MgZrO<sub>3</sub>/4H-SiC interface; r2SCAN with hybrid band edges (remark: a learned potential made the glass); hole barrier from 4H-SiC into MgZrO<sub>3</sub>: 2.37 eV